We ran r²SCAN on the (10$\bar{1}$4) surface of Y$_2$AuAl$_6$Si$_4$ (space group #166) (Si termination above YAl$_2$) and found that its E$_{vac}$ − E$_F$ is 4.11 eV.

When the (0001) surface of C14 YMg$_2$ (Y termination above Mg) is calculated with r²SCAN, the E$_{vac}$ − E$_F$ is 3.36 eV.

When the (001) surface of BaPt$_2$Sn$_2$ (space group #11) (half a layer of Ba termination above Pt) is calculated with r²SCAN, the E$_{vac}$ − E$_F$ is 1.94 eV.

We ran r²SCAN on the (10$\bar{1}$0) surface of ordered SnTa$_{0.5}$Nb$_{0.5}$S$_2$ (space group #187) (Nb termination above Sn$_2$S$_4$) and found that its E$_{vac}$ − E$_F$ is 4.11 eV.

When the (100) surface of Ti$_4$P$_3$ (space group #220) (P termination above 2 Ti) is calculated with r²SCAN, the E$_{vac}$ − E$_F$ is 4.40 eV.

We ran r²SCAN on the (100) surface of NiCu$_2$Zn (space group #123) (CuZn termination above NiCu) and found that its E$_{vac}$ − E$_F$ is 4.25 eV.

When the (100) surface of V$_6$CrMn (space group #38) (V$_3$Mn termination above V$_3$Cr) is calculated with r²SCAN, the E$_{vac}$ − E$_F$ is 4.51 eV.

We ran r²SCAN on the (101) surface of YPd$_2$B$_2$C (space group #139) (half a layer of Y termination above Pd) and found that its E$_{vac}$ − E$_F$ is 2.84 eV.